- zirconium tungsten nitride (Zr5WN6) in #12: r2SCAN (remark: doubtful: it includes the strain energy of another functional's geometry) enthalpy of formation -1.6 eV per atom
- rock-salt LiBr in Fm-3m: PBEsol enthalpy of formation -1.7 eV per atom; vs lab value: formation enthalpy = -83.9 kcal/mol (NaCl type, 298 K)
- rubidium silver gold sulfide (RbAgAu6S4) in #8: PBEsol (remark: doubtful: it includes the strain energy of another functional's geometry) enthalpy of formation 0.0 eV per atom
- Ge3 Pd6 Si3 Zr1 in #187: r2SCAN enthalpy of formation -0.4 eV per atom
- As1 Sb3 Se1 Te5 in #8: rVV10 (remark: doubtful: it includes the strain energy of another functional's geometry) enthalpy of formation 0.0 eV per atom
- ZrNbCN in P4mm, P4mm order with 17% unlike pairs: PET-OMAD-S (machine-learned potential) enthalpy of formation -1.2 eV per atom
- intermetallic GdNb6Sn5 in #166: PBE+U enthalpy of formation -0.3 eV per atom
- lead tin tantalum oxide (Pb4Sn2Ta2O13) in #44: PBEsol enthalpy of formation -2.0 eV per atom
- BaPbHf2O6 in Pmm2: PBE enthalpy of formation -3.0 eV per atom
- indium gallium arsenide (In5GaAs6) in #6: PBE enthalpy of formation -0.3 eV per atom
- intermetallic PtAgCu2 in #10: LAK (remark: doubtful: it includes the strain energy of another functional's geometry) enthalpy of formation 0.0 eV per atom
- zinc beryllium nitride (ZnBe2N2) in #164: PET-MAD-S 1.6 (machine-learned potential) enthalpy of formation -0.8 eV per atom